Simulation summary

Crystal & Space group & Case & Functional & Remark & Binding energy E$_{b}$ (positive values indicate an attractive interaction) [eV] \\
\hline
RuAl & Pm-3m, No. 221 & C-C pair (interstitial C), CsCl type structure, 108-site supercell, 5.24 Å apart, sharing no host neighbours, each C beside 2 Al and 4 Ru & RPBE on rescaled r2SCAN geometries & not checked against measurements & -0.039 \\